DFT (r2SCAN) predicts that a neutral missing aluminum atom (VAl) (site 2 of 3) in Ag2Al5 (R-3m, no. 166) (28-atom simulation cell) has a near-Fermi-level density of states (DOS, window half-width ≈ 0.4 eV) of 0.315 states/eV per atom.
HSEsol predicts that a (100) slab of hafnium silicon selenide (P4/nmm, no. 129) (3.6-Å-thick slab) has a calculated band-gap energy of 0.00 eV.
r2SCAN+SOC predicts that a lanthanum atom occupying an yttrium lattice site (LaY) in C15 YRh2 (with 25% lanthanum) has a near-Fermi-level density of states (DOS, window half-width ≈ 0.4 eV) of 0.656 states/eV per atom.
PBEsol+D3(BJ) predicts that a sheet of C2As2Te (P-3m1) (2 layers) has a near-Fermi-level density of states (DOS, window half-width ≈ 0.2 eV) of 0.214 states/eV per atom.
rev-vdW-DF2 predicts that chromium thiophosphate (C2/m, no. 12) has a formation energy from the elements of -0.53 eV/atom.
MACE-MPA-0 (machine-learned potential) predicts that AgCuAl3 (P3m1, no. 156) has a minimum optical phonon frequency ω_min at the Γ point (imaginary modes negative) of 77.07 1/cm.
rev-vdW-DF2 predicts that a sheet of CoSb2Te4 (R-3m) (1 layer) has a net magnetic moment μ of 0.15 μB per atom.
r2SCAN+D3(BJ) gives a sheet of NbMoReS6 (Cm) (2 layers) (remark: doubtful) an ionization potential (IP) of 5.49 eV.